Computed values

We ran r2SCAN+rVV10 on a slab model of the antipolar orthorhombic Pbca ZrO2 (211) surface (free-standing, 5 cation layers) (-1.5% biaxially strained bare slab, indexed to a 10.1 × 5.3 × 5.1 Å cell) (remark: not checked against measurements; the k-mesh can miss a band edge) and found that its mean ionization potential (IP) of the top and bottom surfaces is 7.18 eV, its E_vac − E_CBM averaged over both faces is 3.15 eV and its calculated band gap Eg (counting any surface states) is 4.02 eV.